Calculated properties

PmTiSbO6 (space group P-31c) by HSE06 (remark: 4f levels left out) -> theoretical E_g (direct) 4.86 eV, theoretical E_g^SOC 4.80 eV, theoretical E_g^dir (with SOC) 4.85 eV
BaCa2PbCl8 (space group P2/m) by HSE06 -> theoretical E_g (direct) 5.39 eV, theoretical E_g^SOC 4.49 eV, theoretical E_g^dir (with SOC) 4.56 eV
Cs2MgTe2 (space group Ibam) by HSE06 -> theoretical E_g (direct) 3.38 eV, theoretical E_g^SOC 3.08 eV, theoretical E_g^dir (with SOC) 3.18 eV
Pr2Zr2O5Se2 (space group I4/mmm) by HSE06 (remark: 4f levels left out) -> theoretical E_g (direct) 2.79 eV